Computed values

Within r²SCAN+rVV10, Al₂Ge₃Se₂(112̄3) surface in No. 166 is found to have a surface energy of 0.96 J/m2.
BeAl₂GeAs₄ in No. 121 was studied in DD-r²SCANH with spin-orbit coupling, where its theoretical band gap equals 1.44 eV.
Within r²SCAN, the lanthanum yttrium aluminum oxide LaY₂Al₃O₉ in No. 62 is found to have a shear modulus of 123 GPa and a Young's modulus of 307 GPa.
Within r²SCAN+rVV10, CuAlBPN4 in I-4 is found to have a bulk modulus of 272 GPa.
HfTaO₃N in No. 4 was studied in r²SCAN, where its density equals 10.46 g/cm³, its energy above competing phases equals 52 meV/atom and its cohesive energy equals 7.54 eV/atom.
Va_Te× in potassium mercury bismuth telluride K₁₂Hg₂BiTe₅ in No. 166 (Te-rich) was studied in r²SCAN+rVV10, where its formation energy equals 3.91 eV.
Within r²SCAN, the (011̄2) face of aluminum vanadium oxide Al₂V₄O₉ in No. 165 is found to have a surface energy of 1.52 J/m2.
Within HSE06, Be₃ReO₃N₂H in No. 6 is found to have a theoretical least direct gap of 3.09 eV.